DFT results

According to PBEsol on HSE06 geometries, a F atom occupying an O lattice site adjacent to an Al atom occupying a Si lattice site in hafnon (hafnium silicate) (charge +1, spin 1/2, about C1 symmetry, nucleus: Si with 4 O at 1.63 Å, 3.28 Å from the atom with the most spin) (remark: the isotropic part lacks core polarization) has a ²⁹Si Fermi contact term of 4.24 MHz and a ²⁹Si dipolar hyperfine coupling T (A∥ = a_iso + 2T) of -0.22 MHz. According to ωB97M-V//ωB97X-D3(BJ), the reactant complex of the gas-phase ligand exchange Cu(P(CH3)3)(acac) + BH3 → CuH(P(CH3)3) + BH2OC(CH3)(CHC(CH3)(O)) (singlet; acac: acetylacetonate) (remark: not checked against measurements) has a relative enthalpy at 298 K (vs. separated reactants) of -116.5 kJ mol⁻¹. At the rev-vdW-DF2 level, the sublimation 1/2 Ga2(C5H10N)2(Me)4(s) → GaC7H16N(g) (C5H10N has SMILES [NH-]C1CCCC1) (molecular crystal, space group P21, hypothetical packing copied from the Al analogue) (remark: this method missed its lab check on differences between like compounds) shows a zero-point energy difference (gas − solid) of -6.5 kJ mol⁻¹. At the TASK level, Mo on Si's site near the interface of amorphous SiO2 on monolayer MoS2 (3.1 Å into the amorphous SiO2 from interface 2, at a site bonded to 4 O) (remark: one site in one model; includes a wider rearrangement of the stack; the same calculation in HSE06 missed its lab check) shows a Fermi level at the +1/0 charge-state crossover, relative to the monolayer MoS₂ VBM of 0.26 eV. According to HISS, oxygen interstitial near the heterointerface of an amorphous La₂O₃ film on amorphous SiO₂ (4.8 Å past interface 2 into the amorphous SiO₂, for q = 0 bound to 1 O + 1 Si, for q = -2 bound to 2 Si) (remark: one site in one model; includes a wider rearrangement of the stack; the defect moves or rebonds away from this site; not converged with the cell's size; its depth differs with its charge; the same calculation in HSE06 missed its lab check) has an effective correlation energy U for defect charge q = -1 of -2.12 eV. According to harmonic transition-state theory on rev-vdW-DF2, N₂* → 2 N* on NH-precovered Ru(10-15) (8.9 NH/nm²) (surface cell area 1.35 nm²) (remark: this method missed its lab check on clean surfaces' barriers; the layer rearranges into a higher form than its reference, and a lower one may exist; the barrier may be too high, as the path starts above the reactants' lowest state) has a log10 of the backward rate constant in site⁻¹ s⁻¹ at 300 °C and unit coverages of 3.7. According to RPBE//r²SCAN+rVV10, the reaction H2O(g) → O(surface) + H2(g) on oxygen-modified NiSi(010) (initially bare, 21.3 adsorbed O/nm², Pnma indexing with b as the smallest lattice constant) (1.13 nm² surface cell) (remark: not checked against measurements; a rebuilt layer, which a real surface needn't reach; the starting surface has a lower form) has a mean differential reaction energy over the range from zero to this coverage of -1.04 eV. At the RPBE//r²SCAN+rVV10 level, the reaction Sn* + 4 F* + 2 pyridine(g) → Sn vacancy + SnF4(py)2(g) (py = pyridine) at a top Sn atom (originally bonded to 5 O and 1 F) on fluorinated rutile SnO2(110), with 9.3 F per nm² (1.29 nm² cell) (remark: not checked against measurements; sensitive to the slab's thickness) shows an overall reaction energy per atom removed of 1.09 eV. According to PBE0-D3(BJ) on r²SCAN+rVV10 geometries, the reaction Si-Si + HCl → Si-Cl + H-Si of one molecule with one Si-Si bond in hydrogenated silicon-rich silicon nitride (SRN, a-SiN:H, H atomic fraction 13%) represented by Si₅₂N₅₆H₁₆ (attack on Si bonded to 3 N and 1 Si at one representative 2.44 Å bond, displacing Si bonded to 3 N and 1 Si at 90°, 114° and 119° to the breaking bond) (remark: the glass is a bond-switching model) has a calculated Γ-point band gap of the cell before the molecule is introduced of 3.99 eV, a calculated band gap E_g of the simulation cell (Γ point, pre-reactive complex) of 3.96 eV, a calculated supercell bandgap at the Γ point in the transition state of 3.94 eV and a calculated product-state energy gap of the cell at the Gamma point of 4.01 eV. According to HSE06 on r²SCAN geometries, an In atom (neighbours O at 2.03, 2.13, 2.14, 2.17 and 2.23 Å; nearest metal Ga at 3.10 Å; 4.31 Å from the defect) at an O vacancy with one H 3.2 Å away (charge 0; as H on metal; the missing O was bonded to 2 Ga and 1 Zn; the metals nearest to the vacant site are Ga at 1.8 Å, In at 1.9 Å, Zn at 1.9 Å, Ga at 3.2 Å and Ga at 3.3 Å) in amorphous multicomponent oxide with In, Ga and Zn cations in a mole ratio of 2:1:1 (remark: not checked against measurements; a learned potential made the glass; this method's Ga and In couplings were 30 to 70% too small in two measured radicals; the isotropic part lacks core polarization; this form is never the stable one in HSE06) has an isotropic ¹¹⁵In HFCC of 53.8 MHz, a weakest principal hyperfine coupling to the indium-115 nucleus of 52.3 MHz, a principal value of A(¹¹⁵In) with the second-largest magnitude of 52.7 MHz and a principal hyperfine parameter A_ii of ¹¹⁵In (largest in magnitude) of 56.4 MHz. According to PBE0-D3(BJ)/SMD//B3LYP-D4, aqueous-phase scission of the silicon–oxygen bond in Si(OSiH₃)(OH)₂-OSiH₃ (a molecular model for SiO₂) by the F⁻ ion (extra explicit waters: 4, etchant: 1 M, mechanism: associative) (remark: this method missed its lab check; the change with temperature is unreliable) has a log10 of the pseudo-first-order Eyring rate constant per bond in s⁻¹ at 80 °C and 1 mol/L etchant of 2.1. At the LC-ωPBE-D3(BJ)/SMD//B3LYP-D4 level, the aqueous cleavage of the Si-O bond of Si(OH)2-O in the ring Si(OH)2O(SiH2O) (a cluster model of strained SiO2) by two HF (3 further explicit waters, etchant at 1 mol/L, its parts already together, associative path) (remark: this method missed its lab check; the change with temperature is unreliable) shows a log10 of the reaction rate per bond in 1/s from the Eyring equation at 80 °C with the preassociated etchant complex at 1 M of 6.1. At the HSE level, a P monovacancy adjacent to a Si atom occupying an In lattice site in indium phosphide (charge +1, spin 1/2, about Cs symmetry, nucleus: Si with 3 P at 2.28 Å, part of the defect and with the most spin) (remark: the isotropic part lacks core polarization) shows a ²⁹Si Fermi contact term of -499 MHz and a ²⁹Si dipolar hyperfine coupling T (A∥ = a_iso + 2T) of -53.2 MHz. At the ωB97M-V//r²SCAN+rVV10 level, the etch reaction NiO(s) + 2 HCl(g) + TMEDA(g) → NiCl2(TMEDA)(g) + H2O(g) (TMEDA = tetramethylethylenediamine) of NiO (bulk) (space group Fm-3m) (remark: only r2SCAN+rVV10 has a lab check's verdict) shows an overall reaction energy per atom removed of -1.41 eV. At the BEEF-vdW on rev-vdW-DF2 geometries level, an ordered monolayer of the carboxylic acid C11H5F17O2 (R-COOH → RCOO* + ½ H2, R = 1H,1H,2H,2H-perfluorodecyl) on clean Ir(111) (1-molecule cell, 2.62 molecules/nm²) (remark: this kind of calculation missed its lab check; such changes were mostly too negative) shows a work function shift ΔΦ on coating of -0.88 eV. According to LAK ΔSCF on r²SCAN geometries, the nearest metal to an H on metal at an O vacancy holding one H (charge +1) in amorphous multicomponent oxide with In, Ga and Zn cations in a mole ratio of 2:1:2 (remark: not checked against measurements; a learned potential made the glass; without the cell's charged background, about 0.2 eV higher per unit of positive charge; some sites include a lasting rearrangement of the glass) has a mean Zn 2p core-level binding-energy shift over 8 Zn sites (relative to the Zn mean in the defect-free film) of 0.37 eV, a lowest shift in Zn 2p core-electron binding energy (ΔCEBE) among 8 zinc sites, measured from the zinc mean in the defect-free film of 0.02 eV and a Zn 2p chemical shift with respect to the average Zn 2p binding energy in the defect-free film, highest of 8 sites where that atom is zinc of 0.68 eV.